Simulation summary

* La₅Bi₃O₈Se₄ in Amm2: hybrid DFT (HSE06) magnetic moment 0.00 μB/atom
* TlPb2BiSe4 in R-3m: HSE06+D3 magnetic moment 0.00 μB/atom
* Sn₃Ta₄O₁₃ in R3: DFT (r2SCAN) magnetic moment 0.00 μB/atom
* GaSn2Bi in I-42d: r2SCAN+rVV10 magnetic moment 0.00 μB/atom
* BaPt₃O₄ in Pm-3n: DFT (r2SCAN) magnetic moment 0.00 μB/atom
* TlBa₃Cu₈Te₂Se₆ in P4/mmm: DFT (r2SCAN) magnetic moment 0.00 μB/atom
* half-Heusler HfPtGe: DFT (r2SCAN) magnetic moment 0.00 μB/atom
* MgRu₂Ir₃ in P-6m2: DFT (r2SCAN) magnetic moment 0.00 μB/atom